Relaxed structures from a DFT study of interstitial H near the interface of GeO2 on Ge(110)

They can include metastable forms and reference structures, such as a clean host or a free molecule. Learned potentials proposed many of the starting structures, and made any amorphous part.

A periodic cell (Ge127H5O71, net moment 1 μB), relaxed in r2SCAN:
203
Lattice="11.3532 0 0 0 12.0419 0 -0.2367 0.3268 27.2834" pbc="T T T"
O 5.574 8.034 0.035
Ge 8.487 6.074 0.644
Ge 2.769 2.122 0.685
Ge 2.505 10.163 0.688
Ge 1.243 0.215 0.798
Ge 2.629 6.194 0.768
Ge 8.391 10.119 0.799
Ge 7.055 0.113 0.91
Ge 8.606 1.964 0.95
Ge 7.21 3.978 0.877
Ge 1.329 4.096 0.888
Ge 1.156 8.145 1.002
Ge 7.12 8.057 0.956
Ge 4.232 2.122 2.71
Ge 4.234 6.043 2.727
H 4.906 9.084 2.739
Ge 3.864 10.388 2.733
Ge 5.548 0.097 2.816
Ge 5.697 4.072 2.821
Ge 9.85 6.095 2.783
Ge 9.809 10.137 2.831
Ge -0.026 0.05 2.902
Ge 9.978 2.087 2.937
Ge -0.024 4.125 2.929
Ge 5.941 7.734 3.01
Ge 11.208 8.13 3.019
Ge 6.992 0.061 4.825
Ge 2.803 2.097 4.757
Ge 2.835 6.106 4.8
Ge 1.371 0.088 4.902
Ge 8.447 2.067 4.855
Ge 1.406 4.112 4.897
Ge 7.044 4.089 4.87
Ge 8.527 6.045 4.882
Ge 1.375 8.095 4.919
Ge 2.748 10.13 4.877
Ge 8.444 10.124 4.86
Ge 7.144 8.042 5.046
Ge 5.618 0.088 6.844
Ge 4.196 2.089 6.805
Ge 4.224 6.095 6.846
Ge 4.227 10.102 6.844
Ge 11.287 0.089 6.886
Ge 9.876 2.089 6.863
Ge -0.013 4.071 6.904
Ge 5.634 4.087 6.869
Ge 9.931 6.061 6.905
Ge -0.044 8.091 6.911
Ge 9.888 10.108 6.853
Ge 5.641 8.091 6.97
Ge 2.787 2.076 8.831
Ge 2.789 10.101 8.843
Ge 7.07 12.121 8.821
Ge 8.48 2.095 8.866
Ge 1.388 4.09 8.908
Ge 7.059 4.093 8.873
Ge 2.798 6.099 8.856
Ge 8.495 6.09 8.914
Ge 1.371 8.092 8.902
Ge 8.476 10.101 8.866
Ge 1.365 12.112 8.878
Ge 7.066 8.087 8.976
Ge 4.221 2.075 10.814
Ge 4.244 10.093 10.816
Ge 5.637 12.11 10.795
Ge 9.915 2.115 10.858
Ge -0.036 4.122 10.915
Ge 5.621 4.09 10.851
Ge 4.209 6.089 10.877
Ge -0.024 8.103 10.923
Ge 9.897 10.089 10.864
Ge -0.053 12.112 10.89
Ge 9.861 6.11 10.974
Ge 5.641 8.089 10.995
Ge 7.162 12.12 12.695
Ge 2.787 2.059 12.803
Ge 8.465 2.124 12.82
Ge 1.369 4.07 12.928
Ge 6.945 4.09 12.903
Ge 2.803 6.091 12.896
Ge 1.46 8.134 12.895
Ge 2.92 10.134 12.851
Ge 8.491 10.066 12.865
Ge 1.42 12.07 12.851
Ge 8.377 6.101 12.992
Ge 6.982 8.136 13.1
Ge 5.867 0.253 14.699
Ge 9.87 1.944 14.811
Ge 4.192 2.022 14.797
Ge -0.029 8.066 14.835
Ge -0.054 12.001 14.803
Ge 11.2 4.007 14.886
Ge 5.449 4.128 14.899
Ge 9.905 6.079 14.927
Ge 9.893 10.03 14.851
Ge 4.371 10.362 14.859
Ge 4.144 6.226 14.969
Ge 5.517 8.241 15.214
O 7.037 0.358 16.083
O 3.077 1.621 16.137
O 6.758 3.965 16.101
H 9 10.018 16.093
O 3.118 10.681 16.068
O 2.991 6.192 16.33
O 0.848 4.075 16.363
O 0.812 8.136 16.408
O 0.764 11.936 16.384
O 9.083 6.363 16.497
Ge 8.472 1.235 16.674
Ge 2.459 12.143 16.752
O 6.129 8.135 16.899
H 6.349 11.425 17.198
Ge 2.038 7.291 17.293
O 5.625 10.881 17.579
O 9.226 12.066 17.748
O 11.146 1.923 17.761
Ge 6.918 3.701 17.82
O 8.019 2.371 17.938
Ge 0.25 3.582 17.93
O 2.976 8.535 18.067
Ge 9.146 5.822 18.157
Ge 6.106 9.339 18.204
O 10.259 4.535 18.474
O 7.564 5.15 18.54
O 2.737 12.248 18.462
O 5.434 3.193 18.591
O 1.303 6.337 18.558
Ge 10.417 0.729 18.823
O 7.73 9.302 18.861
O 1.544 3.602 19.086
O 9.484 7.126 19.279
O 0.133 11.525 19.414
O 3.835 5.288 19.452
Ge 2.094 5.169 19.605
O 5.095 9.12 19.613
Ge 3.385 8.884 19.731
Ge 1.821 11.703 19.842
Ge 4.796 3.946 20.03
Ge 8.259 8.126 20.033
O 9.879 1.686 20.168
O 6.902 7.106 20.435
O 2.429 10.175 20.404
O 3.174 7.609 20.892
O 3.668 3.057 20.998
O 6.158 4.365 21.031
O 1.948 0.817 21.138
O 1.52 5.42 21.229
O 7.528 0.711 21.317
O 8.777 8.943 21.498
Ge 9.001 1.587 21.649
O 4.683 0.48 21.653
Ge 6.669 5.903 21.651
Ge 3.342 1.576 21.85
Ge 1.999 6.921 21.968
O 8.672 3.216 22.11
O 0.584 7.919 22.171
O 6.29 10.377 22.215
Ge 6.244 12.13 22.32
O 5.333 6.515 22.61
O 8.076 5.748 22.685
Ge 7.719 9.526 22.784
O 10.039 0.96 22.896
O 0.026 10.534 23.035
O 2.872 1.883 23.504
Ge 8.629 4.279 23.475
O 2.711 6.493 23.507
Ge 0.251 8.905 23.565
O 8.552 10.741 23.689
Ge 10.107 11.505 23.749
O 6.414 0.752 23.934
O 7.213 8.276 23.874
Ge 5.732 7.373 24.064
O 10.208 4.588 24.154
O 4.579 3.888 24.338
O 10.141 8.347 24.389
O 4.431 8.427 24.608
O 7.452 3.778 24.676
O 1.56 8.733 24.746
Ge 3.074 3.086 24.756
O 1.786 4.277 24.814
Ge 2.065 7.049 25.016
H 3.998 12.28 24.958
O 0.131 2.214 25.114
Ge 0.085 3.975 25.24
Ge 5.944 4.467 25.254
O 6.085 6.208 25.307
Ge 5.462 12.195 25.296
O 0.466 6.346 25.438
O 10.464 11.698 25.435
O 5.984 10.529 25.616
Ge 10.435 7.391 25.83
Ge 4.736 9.384 26.056
Ge 10.782 1.147 26.324
O 3.227 2.289 26.314
O 9.089 6.421 26.326
O 3.097 6.746 26.386
O 3.353 10.327 26.554
O 5.925 1.001 26.746
O 9.238 1.911 26.716
H 9.039 10.431 26.842
O 5.704 4.051 26.923
O -0.23 4.254 26.959
O 10.871 8.45 27.152

A periodic cell (Ge127H5O71, net moment 1 μB), relaxed in r2SCAN:
203
Lattice="11.3532 0 0 0 12.0419 0 -0.2367 0.3268 27.2834" pbc="T T T"
Ge 2.77 2.117 0.688
Ge 8.48 6.061 0.701
Ge 8.415 10.105 0.742
Ge 1.315 0.153 0.845
Ge 2.623 6.174 0.76
Ge 2.598 10.082 0.763
Ge 7.063 0.087 0.906
Ge 7.234 3.947 0.87
Ge 1.315 4.079 0.881
Ge 7.1 8.069 0.937
Ge 8.633 1.923 0.951
Ge 1.16 8.123 1.011
Ge 4.249 2.16 2.697
Ge 4.269 6.185 2.688
Ge 5.55 0.083 2.818
Ge 5.71 4.142 2.81
Ge 9.869 6.103 2.804
Ge 9.796 10.133 2.82
Ge 4.063 10.151 2.792
Ge -0.024 0.038 2.909
Ge 9.989 2.085 2.945
Ge -0.016 4.125 2.933
H 6.677 9.766 2.916
Ge 11.219 8.143 3.03
Ge 5.789 8.358 2.985
Ge 2.818 2.115 4.748
Ge 7.004 0.074 4.825
Ge 2.859 6.13 4.772
Ge 1.406 0.087 4.885
Ge 8.451 2.079 4.856
Ge 1.427 4.134 4.889
Ge 7.042 4.096 4.867
Ge 8.476 6.081 4.856
Ge 1.38 8.1 4.934
Ge 2.779 10.111 4.876
Ge 8.458 10.136 4.879
Ge 7.092 8.095 5.034
Ge 5.626 0.102 6.843
Ge 4.203 2.104 6.802
Ge 4.225 6.116 6.839
Ge -0.029 0.11 6.878
Ge 9.894 2.106 6.851
Ge -0.024 4.113 6.88
Ge 5.634 4.105 6.867
Ge 9.9 6.105 6.878
Ge -0.044 8.114 6.916
Ge 4.229 10.118 6.861
Ge 9.913 10.141 6.856
Ge 5.641 8.11 6.989
Ge 2.784 2.106 8.822
Ge 7.076 12.137 8.821
Ge 8.492 2.107 8.858
Ge 1.377 4.121 8.894
Ge 7.066 4.105 8.867
Ge 2.803 6.118 8.851
Ge 8.492 6.109 8.909
Ge 1.373 8.107 8.905
Ge 2.788 10.12 8.852
Ge 8.49 10.123 8.865
Ge 1.375 12.136 8.883
Ge 7.075 8.109 8.982
Ge 4.221 2.098 10.807
Ge 5.629 4.105 10.846
Ge 4.246 10.11 10.821
Ge 5.637 12.13 10.792
Ge 9.918 2.132 10.858
Ge -0.032 4.138 10.91
Ge 4.217 6.104 10.872
Ge -0.02 8.119 10.926
Ge 9.902 10.106 10.867
Ge -0.05 12.13 10.889
Ge 9.865 6.125 10.969
Ge 5.646 8.108 10.999
Ge 7.16 12.136 12.695
Ge 2.791 2.075 12.8
Ge 8.466 2.137 12.818
Ge 1.423 12.086 12.85
Ge 1.372 4.085 12.925
Ge 6.949 4.104 12.901
Ge 2.811 6.104 12.892
Ge 1.466 8.146 12.895
Ge 2.921 10.149 12.854
Ge 8.493 10.083 12.865
Ge 8.379 6.116 12.987
Ge 6.986 8.151 13.103
Ge 5.868 0.263 14.703
Ge 4.195 2.034 14.796
Ge 9.867 1.952 14.811
Ge -0.026 8.077 14.834
Ge -0.052 12.014 14.8
Ge 11.199 4.015 14.881
Ge 5.453 4.138 14.898
Ge 9.908 6.09 14.923
Ge 9.897 10.042 14.851
Ge 4.372 10.373 14.861
Ge 4.15 6.237 14.968
Ge 5.521 8.253 15.215
O 7.032 0.366 16.091
O 3.079 1.632 16.134
O 6.766 3.966 16.096
H 9.007 10.029 16.094
O 3.121 10.69 16.073
O 2.991 6.201 16.324
O 0.846 4.077 16.359
O 0.809 8.142 16.41
O 0.767 11.949 16.381
O 9.089 6.371 16.495
Ge 8.472 1.24 16.676
Ge 2.462 12.154 16.751
O 6.136 8.148 16.899
H 6.342 11.433 17.214
Ge 2.037 7.295 17.291
O 5.622 10.89 17.603
O 9.223 12.067 17.749
O 11.135 1.928 17.761
Ge 6.922 3.707 17.816
O 8.026 2.379 17.941
Ge 0.248 3.585 17.925
O 2.971 8.54 18.07
Ge 9.15 5.83 18.154
Ge 6.106 9.342 18.213
O 10.263 4.543 18.474
O 7.567 5.158 18.532
O 2.74 12.261 18.462
O 5.435 3.196 18.578
O 1.306 6.334 18.553
Ge 10.419 0.724 18.822
O 7.729 9.305 18.872
O 1.551 3.599 19.072
O 9.489 7.133 19.277
O 0.14 11.519 19.401
O 3.839 5.289 19.451
Ge 2.098 5.164 19.597
O 5.094 9.1 19.618
Ge 3.382 8.879 19.736
Ge 1.825 11.705 19.838
Ge 4.8 3.943 20.023
Ge 8.265 8.128 20.041
O 9.889 1.666 20.181
O 6.917 7.098 20.443
O 2.439 10.181 20.405
O 3.154 7.607 20.897
O 3.67 3.057 20.993
O 6.17 4.351 21.015
O 1.943 0.82 21.135
O 1.516 5.404 21.218
O 7.529 0.692 21.317
O 8.776 8.949 21.506
O 4.678 0.481 21.643
Ge 6.677 5.886 21.648
Ge 8.999 1.571 21.654
Ge 3.339 1.578 21.846
Ge 1.98 6.905 21.966
O 8.659 3.201 22.104
O 0.55 7.885 22.163
O 6.281 10.374 22.22
Ge 6.235 12.126 22.317
O 5.328 6.489 22.594
O 8.076 5.727 22.696
Ge 7.711 9.524 22.79
O 10.023 0.962 22.925
O -0.005 10.51 22.989
O 2.865 1.883 23.5
Ge 8.619 4.251 23.479
O 2.682 6.472 23.506
Ge 0.226 8.889 23.547
O 8.54 10.742 23.702
Ge 10.106 11.488 23.744
O 6.394 0.763 23.926
O 7.204 8.26 23.862
Ge 5.724 7.353 24.045
O 10.199 4.527 24.17
O 4.566 3.881 24.342
O 10.123 8.349 24.396
O 4.42 8.417 24.562
O 7.445 3.751 24.682
O 1.548 8.732 24.715
Ge 3.061 3.081 24.759
O 1.763 4.264 24.824
Ge 2.037 7.048 25.01
H 3.985 12.286 24.977
O 0.183 2.16 25.158
Ge 0.073 3.918 25.256
Ge 5.938 4.452 25.253
O 6.086 6.189 25.286
Ge 5.453 12.2 25.294
O 10.523 11.641 25.422
O 0.441 6.359 25.457
O 5.976 10.529 25.58
Ge 10.425 7.418 25.853
Ge 4.742 9.367 26.009
O 3.231 2.289 26.318
Ge 10.85 1.061 26.35
O 9.063 6.481 26.378
O 3.079 6.748 26.374
O 3.363 10.282 26.563
O 5.935 0.995 26.743
O 9.31 1.83 26.754
H 9.094 10.48 26.81
O 5.712 4.046 26.927
O 11.098 4.243 26.961
O 5.39 8.295 27.207
O 10.884 8.495 27.152

A periodic cell (Ge127H5O71, net moment 1 μB), relaxed in r2SCAN:
203
Lattice="11.3532 0 0 0 12.0419 0 -0.2367 0.3268 27.2834" pbc="T T T"
O 5.632 8.209 0.023
Ge 2.784 2.112 0.706
Ge 8.486 6.088 0.672
Ge 2.612 6.187 0.771
Ge 2.596 10.098 0.777
Ge 8.518 10.203 0.785
Ge 7.089 0.124 0.906
Ge 1.305 0.166 0.851
Ge 8.654 1.962 0.935
Ge 7.236 3.982 0.884
Ge 1.34 4.08 0.897
Ge 1.144 8.137 1.021
H 6.831 8.102 2.048
Ge 4.252 2.119 2.716
Ge 4.24 6.106 2.707
Ge 5.589 0.075 2.817
Ge 5.709 4.098 2.823
Ge 9.837 6.121 2.804
Ge 4.154 10.117 2.767
Ge -0.021 0.056 2.924
Ge 9.993 2.101 2.944
Ge -0.025 4.148 2.933
Ge 9.803 10.147 2.885
Ge 5.592 8.13 2.998
Ge 11.206 8.143 3.04
Ge 7.01 0.095 4.836
Ge 2.815 2.113 4.761
Ge 2.843 6.117 4.793
Ge 2.817 10.108 4.841
Ge 1.423 0.078 4.884
Ge 8.454 2.099 4.855
Ge 1.413 4.128 4.894
Ge 7.038 4.112 4.879
Ge 8.44 6.123 4.851
Ge 1.391 8.109 4.925
Ge 8.418 10.135 4.893
Ge 7.002 8.12 4.997
Ge 5.617 0.107 6.847
Ge 4.198 2.11 6.813
Ge 9.895 2.103 6.848
Ge -0.039 0.095 6.865
Ge -0.04 4.119 6.877
Ge 5.629 4.11 6.877
Ge 4.22 6.12 6.852
Ge 9.882 6.116 6.863
Ge -0.045 8.116 6.906
Ge 4.219 10.122 6.863
Ge 9.888 10.127 6.86
Ge 5.631 8.12 7.001
Ge 2.767 2.108 8.823
Ge 7.07 12.142 8.823
Ge 8.49 2.108 8.855
Ge 1.362 4.127 8.893
Ge 7.067 4.11 8.87
Ge 2.791 6.121 8.858
Ge 8.491 6.116 8.909
Ge 1.363 8.112 8.905
Ge 2.776 10.127 8.852
Ge 8.479 10.125 8.877
Ge 1.357 12.135 8.881
Ge 7.067 8.111 8.989
Ge 4.209 2.102 10.807
Ge 5.622 4.108 10.845
Ge 4.239 10.114 10.819
Ge 5.628 12.135 10.793
Ge 9.909 2.135 10.859
Ge -0.042 4.142 10.912
Ge 4.209 6.107 10.875
Ge -0.027 8.123 10.929
Ge 9.894 10.11 10.875
Ge -0.059 12.134 10.894
Ge 9.858 6.13 10.971
Ge 5.637 8.111 11.002
Ge 7.151 12.141 12.698
Ge 2.786 2.08 12.804
Ge 8.457 2.142 12.818
Ge 1.365 4.089 12.925
Ge 6.939 4.108 12.901
Ge 2.802 6.108 12.896
Ge 1.46 8.152 12.897
Ge 8.484 10.087 12.872
Ge 2.918 10.154 12.853
Ge 1.419 12.09 12.851
Ge 8.369 6.121 12.988
Ge 6.977 8.155 13.107
Ge 5.862 0.27 14.708
Ge 4.189 2.04 14.802
Ge 9.863 1.956 14.808
Ge -0.031 8.082 14.836
Ge -0.057 12.018 14.801
Ge 11.19 4.021 14.877
Ge 5.446 4.146 14.899
Ge 9.901 6.096 14.922
Ge 9.89 10.047 14.856
Ge 4.367 10.378 14.863
Ge 4.141 6.242 14.971
Ge 5.513 8.257 15.219
O 7.024 0.376 16.098
O 3.07 1.637 16.137
O 6.766 3.988 16.093
H 9.004 10.037 16.102
O 3.109 10.694 16.069
O 2.991 6.209 16.334
O 0.839 4.095 16.354
O 0.798 8.139 16.416
O 0.758 11.954 16.384
O 9.092 6.381 16.499
Ge 8.469 1.247 16.674
Ge 2.453 12.157 16.752
O 6.122 8.147 16.904
H 6.336 11.436 17.219
Ge 2.032 7.302 17.297
O 5.613 10.889 17.597
O 11.135 1.942 17.755
Ge 6.926 3.722 17.81
O 9.22 12.082 17.755
O 8.034 2.398 17.932
Ge 0.251 3.599 17.922
O 2.958 8.553 18.077
Ge 9.154 5.842 18.158
Ge 6.094 9.344 18.216
O 10.272 4.56 18.485
O 7.57 5.171 18.535
O 2.735 12.259 18.462
O 5.44 3.204 18.571
O 1.312 6.341 18.566
Ge 10.416 0.747 18.823
O 7.717 9.308 18.876
O 1.564 3.603 19.057
O 9.485 7.145 19.285
O 3.854 5.3 19.447
O 0.131 11.541 19.411
Ge 2.113 5.163 19.594
O 5.084 9.107 19.623
Ge 3.371 8.888 19.744
Ge 1.819 11.714 19.841
Ge 4.813 3.952 20.018
Ge 8.259 8.138 20.047
O 9.887 1.705 20.174
O 2.426 10.189 20.412
O 6.914 7.109 20.467
O 3.155 7.618 20.911
O 3.676 3.073 20.988
O 6.192 4.347 21.005
O 1.945 0.835 21.133
O 1.544 5.384 21.223
O 7.541 0.694 21.301
O 8.771 8.965 21.51
O 4.684 0.496 21.616
Ge 9.008 1.574 21.652
Ge 6.693 5.877 21.655
Ge 3.345 1.591 21.836
Ge 1.99 6.889 21.973
O 8.653 3.186 22.147
O 0.541 7.837 22.172
O 6.281 10.396 22.209
Ge 6.237 12.148 22.299
O 5.326 6.446 22.602
O 8.093 5.727 22.702
Ge 7.698 9.537 22.789
O 10.04 0.921 22.89
O -0.039 10.451 22.985
O 2.889 1.886 23.496
Ge 8.649 4.263 23.501
O 2.71 6.465 23.509
Ge 0.201 8.837 23.554
O 8.537 10.715 23.747
Ge 10.105 11.465 23.741
O 7.166 8.26 23.836
O 6.396 0.798 23.902
Ge 5.691 7.351 24.033
O 10.244 4.54 24.156
O 4.605 3.864 24.351
O 10.117 8.256 24.409
O 4.374 8.39 24.571
O 7.481 3.795 24.724
O 1.537 8.716 24.711
Ge 3.093 3.073 24.765
O 1.805 4.259 24.816
H 3.974 0.341 24.974
Ge 2.084 7.054 25.016
O 0.195 2.165 25.124
Ge 0.115 3.924 25.25
Ge 5.955 4.469 25.272
O 6.064 6.217 25.305
Ge 5.441 12.242 25.265
O 10.561 11.655 25.402
O 0.512 6.322 25.475
O 5.886 10.542 25.461
Ge 10.465 7.336 25.865
Ge 4.657 9.409 25.984
Ge 10.864 1.082 26.331
O 3.241 2.288 26.33
O 9.221 6.267 26.424
O 3.111 6.795 26.406
O 3.268 10.309 26.513
O 5.951 0.983 26.734
O 9.322 1.852 26.736
O 5.714 4.061 26.942
O -0.201 4.188 26.965
H 9.333 10.824 27.005
O 10.876 8.461 27.145
Ge 7.213 8.505 27.237

A periodic cell (Ge127H5O71, net moment 1 μB), relaxed in r2SCAN:
203
Lattice="11.3532 0 0 0 12.0419 0 -0.2367 0.3268 27.2834" pbc="T T T"
Ge 2.77 2.124 0.675
Ge 8.461 6.127 0.721
Ge 2.618 6.159 0.749
Ge 8.429 10.114 0.736
Ge 1.355 0.14 0.838
Ge 2.671 10.078 0.808
Ge 7.088 0.109 0.912
Ge 8.647 1.949 0.94
Ge 7.249 3.98 0.865
Ge 1.308 4.079 0.873
Ge 1.204 8.133 1.024
Ge 7.066 8.121 1.039
Ge 4.238 2.131 2.684
Ge 4.225 6.098 2.698
Ge 9.894 10.148 2.746
Ge 5.58 0.095 2.831
Ge 5.709 4.101 2.803
Ge 9.867 6.107 2.805
Ge 4.185 10.101 2.816
Ge 0.024 0.069 2.898
Ge 9.994 2.088 2.94
Ge -0.017 4.129 2.93
Ge 5.628 8.092 2.996
Ge 11.249 8.125 3.031
H 7.283 10.059 3.291
Ge 8.288 10.138 4.623
Ge 2.821 2.106 4.747
Ge 2.841 6.095 4.783
Ge 1.428 0.072 4.884
Ge 6.983 0.164 4.853
Ge 8.474 2.113 4.866
Ge 1.411 4.111 4.895
Ge 7.035 4.102 4.865
Ge 8.476 6.079 4.856
Ge 1.401 8.093 4.934
Ge 2.813 10.1 4.853
Ge 7.019 8.038 5.002
Ge 4.194 2.105 6.807
Ge 4.215 6.1 6.843
Ge 9.858 10.109 6.784
Ge -0.053 12.116 6.848
Ge 5.612 0.104 6.866
Ge 9.902 2.095 6.859
Ge -0.029 4.1 6.886
Ge 5.634 4.098 6.871
Ge 9.897 6.093 6.875
Ge -0.056 8.109 6.895
Ge 4.225 10.11 6.861
Ge 5.628 8.097 6.997
Ge 2.763 2.093 8.817
Ge 2.78 10.111 8.848
Ge 8.477 10.107 8.833
Ge 7.071 12.127 8.83
Ge 8.488 2.094 8.858
Ge 1.365 4.113 8.899
Ge 7.066 4.095 8.867
Ge 2.788 6.108 8.85
Ge 8.49 6.1 8.907
Ge 1.358 8.104 8.896
Ge 1.352 12.115 8.868
Ge 7.066 8.095 8.982
Ge 4.207 2.084 10.8
Ge 5.618 4.094 10.84
Ge 4.236 10.1 10.819
Ge 9.892 10.095 10.846
Ge 5.627 12.119 10.796
Ge 9.909 2.121 10.859
Ge -0.044 4.128 10.913
Ge 4.205 6.095 10.868
Ge -0.03 8.11 10.92
Ge -0.061 12.118 10.882
Ge 9.856 6.116 10.968
Ge 5.635 8.097 10.996
Ge 7.15 12.126 12.699
Ge 2.782 2.064 12.795
Ge 8.456 2.128 12.819
Ge 1.415 12.074 12.844
Ge 1.364 4.074 12.924
Ge 6.936 4.094 12.897
Ge 2.8 6.094 12.889
Ge 1.457 8.138 12.89
Ge 2.915 10.139 12.853
Ge 8.482 10.072 12.85
Ge 8.369 6.106 12.984
Ge 6.976 8.141 13.099
Ge 5.861 0.255 14.708
Ge 9.858 1.944 14.81
Ge 4.185 2.024 14.793
Ge -0.035 8.068 14.829
Ge 9.887 10.034 14.838
Ge -0.062 12.005 14.794
Ge 11.192 4.005 14.88
Ge 5.443 4.13 14.897
Ge 9.9 6.08 14.919
Ge 4.365 10.365 14.864
Ge 4.138 6.228 14.965
Ge 5.511 8.242 15.211
O 7.021 0.366 16.098
O 3.064 1.624 16.126
O 6.757 3.959 16.094
H 8.99 10.025 16.077
O 3.106 10.683 16.067
O 2.983 6.199 16.324
O 0.84 4.073 16.358
O 0.8 8.137 16.405
O 0.754 11.94 16.377
O 9.083 6.364 16.49
Ge 8.466 1.235 16.679
Ge 2.449 12.146 16.747
O 6.125 8.128 16.894
H 6.331 11.422 17.215
Ge 2.028 7.293 17.29
O 5.609 10.868 17.582
O 11.136 1.923 17.76
Ge 6.917 3.705 17.814
O 9.22 12.064 17.752
O 8.022 2.378 17.941
Ge 0.245 3.581 17.925
O 2.959 8.54 18.07
Ge 9.146 5.827 18.15
Ge 6.098 9.326 18.205
O 10.256 4.537 18.471
O 7.561 5.157 18.529
O 2.733 12.257 18.456
O 5.43 3.198 18.58
O 1.297 6.332 18.552
Ge 10.418 0.721 18.823
O 7.723 9.298 18.858
O 1.546 3.599 19.073
O 9.488 7.132 19.269
O 3.833 5.292 19.448
O 0.14 11.517 19.403
Ge 2.092 5.166 19.598
O 5.09 9.088 19.613
Ge 3.377 8.876 19.735
Ge 1.825 11.705 19.839
Ge 4.796 3.95 20.023
Ge 8.265 8.129 20.032
O 9.891 1.664 20.181
O 6.92 7.099 20.441
O 2.443 10.183 20.407
O 3.147 7.605 20.896
O 3.666 3.062 20.991
O 6.165 4.358 21.017
O 1.948 0.821 21.135
O 1.51 5.406 21.22
O 7.534 0.694 21.325
O 8.778 8.959 21.49
O 4.686 0.491 21.644
Ge 6.679 5.89 21.649
Ge 9.004 1.574 21.657
Ge 3.343 1.583 21.846
Ge 1.975 6.906 21.97
O 8.662 3.205 22.098
O 0.548 7.889 22.171
O 6.28 10.38 22.222
Ge 6.239 12.132 22.326
O 5.336 6.5 22.599
O 8.081 5.729 22.694
Ge 7.717 9.532 22.779
O 10.033 0.974 22.93
O 0.01 10.522 22.985
O 2.875 1.893 23.5
Ge 8.622 4.251 23.476
O 2.683 6.473 23.508
Ge 0.243 8.904 23.552
O 8.547 10.757 23.681
Ge 10.116 11.494 23.74
O 6.393 0.768 23.936
O 7.223 8.266 23.853
Ge 5.743 7.362 24.049
O 10.202 4.518 24.172
O 4.567 3.908 24.34
O 10.14 8.383 24.413
O 4.441 8.419 24.578
O 7.446 3.75 24.676
O 1.574 8.744 24.707
Ge 3.066 3.098 24.754
O 1.757 4.269 24.821
Ge 2.044 7.055 25.013
H 3.99 12.281 24.988
O 0.206 2.146 25.166
Ge 0.073 3.901 25.255
Ge 5.945 4.462 25.252
O 6.113 6.197 25.287
Ge 5.458 12.199 25.306
O 10.521 11.632 25.422
O 0.445 6.385 25.472
O 5.995 10.533 25.591
Ge 10.444 7.46 25.876
Ge 4.765 9.367 26.026
O 3.251 2.312 26.313
Ge 10.871 1.041 26.355
O 9.071 6.547 26.413
O 3.092 6.739 26.372
O 3.38 10.279 26.572
H 8.977 10.393 26.717
O 5.928 0.994 26.761
O 9.337 1.822 26.76
O 5.727 4.056 26.927
O 11.092 4.245 26.954
O 5.402 8.309 27.237
O 10.937 8.547 27.156
